{"compound": "Na3Sc2ZrS6", "space_group": "C2/m", "method": "r2SCAN meta-GGA", "calculated band gap [eV]": 0.00}